Simulation summary

A (100) film of TiSi (about 7 Å thick) was studied in PBEsol, where its DOS within ~0.2 eV of EF equals 0.732 states/eV per atom.